Simulation summary

PtIr2Fe, thin (100)-oriented layer, about 8 Å thick by DFT (PBEsol) => density of states within about 0.2 eV of the Fermi level 1.142 states/eV per atom, spin polarisation near the Fermi level -14.30 %, largest spin moment on one atom 3.046 μB
AgPd2Hf(110) surface (space group P4/mmm), 9.6 Å film by r2SCAN+SOC => density of states within about 0.2 eV of the Fermi level 0.405 states/eV per atom
RhPtGe2 (space group Pmn21) by hybrid DFT (HSE06) => density of states within about 0.2 eV of the Fermi level 0.116 states/eV per atom
Ti2Ge (space group I4/mmm) by LDA (VWN) => density of states within about 0.2 eV of the Fermi level 0.971 states/eV per atom
PtY2Te(11-20) surface (space group R3m), 12.4 Å film by HSEsol => density of states within about 0.2 eV of the Fermi level 0.262 states/eV per atom
WCo2Ni, (100) film, about 9 Å thick ({110} on the underlying tetragonal axes) by DFT (PBEsol) => density of states within about 0.2 eV of the Fermi level 1.420 states/eV per atom
Rh2Mg, thin (10-10)-oriented layer, about 13 Å thick, with In for the outermost Mg by vdW-DF-C09 => density of states within about 0.2 eV of the Fermi level 0.853 states/eV per atom
Bi6AgPt(11-20) surface (space group R-3), 10.5 Å film by MGGAC => density of states within about 0.2 eV of the Fermi level 0.469 states/eV per atom
MnSi2, (001) film, about 15 Å thick, with Ge for the outermost Si by DFT (LDA) => density of states within about 0.2 eV of the Fermi level 0.619 states/eV per atom, spin polarisation near the Fermi level 35.35 %, largest spin moment on one atom 0.698 μB
AlAgZr(010) surface (space group Cmcm), 8.0 Å film by DFT (LDA) => density of states within about 0.2 eV of the Fermi level 0.633 states/eV per atom
Mn2La3N5 (space group Immm) by DFT (PBEsol) (remark: not the ground state) => density of states within about 0.2 eV of the Fermi level 0.534 states/eV per atom, spin polarisation near the Fermi level 41.10 %, largest spin moment on one atom 1.699 μB
AuAgCa2As2 (space group P-6m2) by r2SCAN+SOC => density of states within about 0.2 eV of the Fermi level 0.018 states/eV per atom
NbPt, (100) film, about 9 Å thick, with Ti for the outermost Nb by DFT (PBEsol) => density of states within about 0.2 eV of the Fermi level 1.344 states/eV per atom
AlSr(11-20) surface (space group R-3m), 6.7 Å film by hybrid DFT (HSE06) => density of states within about 0.2 eV of the Fermi level 0.605 states/eV per atom
TaRh8 (space group I4/mmm), (100) surface, 8.1 Å film by DFT (r2SCAN) => density of states within about 0.2 eV of the Fermi level 1.238 states/eV per atom
Al2Co3Mo(101) surface (space group P4/mmm), 10.5 Å film by DFT (r2SCAN) => density of states within about 0.2 eV of the Fermi level 0.636 states/eV per atom
Zn5PtY6(010) surface (space group Cmmm), 14.9 Å film by HSE12s => density of states within about 0.2 eV of the Fermi level 0.557 states/eV per atom
Pd3Te2 (space group Cmcm), (100) surface, 7.8 Å film by DFT (PBEsol) (remark: doubtful) => density of states within about 0.2 eV of the Fermi level 0.532 states/eV per atom
IrRuMnGe(110) surface (space group F-43m), 6.3 Å film by hybrid DFT (HSE06) => density of states within about 0.2 eV of the Fermi level 0.424 states/eV per atom, spin polarisation near the Fermi level 9.94 %, largest spin moment on one atom 4.353 μB
La2NiCuO6, (11-20) film, about 11 Å thick, with S for the outermost O by hybrid DFT (HSE06) => density of states within about 0.2 eV of the Fermi level 0.131 states/eV per atom
CoFe2(10-10) surface (space group P-3m1), 6.9 Å film by DFT (r2SCAN) => density of states within about 0.2 eV of the Fermi level 0.493 states/eV per atom, spin polarisation near the Fermi level -46.07 %, largest spin moment on one atom 3.114 μB
Al2AuZr2(100) surface (space group P4/mbm), 13.1 Å film by HISS+SOC => density of states within about 0.2 eV of the Fermi level 0.313 states/eV per atom
Al3Zr2 (space group Fdd2) by N12 => density of states within about 0.2 eV of the Fermi level 0.577 states/eV per atom
PdAg5 (space group Cmmm), (010) surface, 12.0 Å film by r2SCAN+SOC => density of states within about 0.2 eV of the Fermi level 0.260 states/eV per atom
CrRh5 (space group P-62m) by hybrid DFT (HSE06) => density of states within about 0.2 eV of the Fermi level 0.835 states/eV per atom
Hf2CSi(11-20) surface (space group P63/mmc), 4.9 Å film by DFT (PBEsol) => density of states within about 0.2 eV of the Fermi level 0.717 states/eV per atom
SnAg3 (space group Imm2) by DFT (r2SCAN) => density of states within about 0.2 eV of the Fermi level 0.286 states/eV per atom, mean Fermi velocity 10.12 10⁵ m/s
Sn3RuY(100) surface (space group I4mm), 4.7 Å film by DFT (LDA) (remark: doubtful: the cells may differ in a second way, such as a distortion that only some of them made, so their differences needn't come from the stated change) => density of states within about 0.2 eV of the Fermi level 0.600 states/eV per atom
NiMgSi(010) surface (space group Pnma), 11.9 Å film by HSEsol => density of states within about 0.2 eV of the Fermi level 0.298 states/eV per atom
Sc2Cu2Sn (space group P4/mbm), (101) surface, 7.8 Å film by hybrid DFT (HSE06) => density of states within about 0.2 eV of the Fermi level 0.391 states/eV per atom
PdMnTe2 (space group R3m), isolated sheet, 3 layers by rVV10 => density of states within about 0.2 eV of the Fermi level 0.481 states/eV per atom, spin polarisation near the Fermi level 32.87 %, largest spin moment on one atom 3.727 μB
Ni3Te2Se4(010) surface (space group C2/m), 3.7 Å film by r2SCAN+rVV10 => density of states within about 0.2 eV of the Fermi level 0.722 states/eV per atom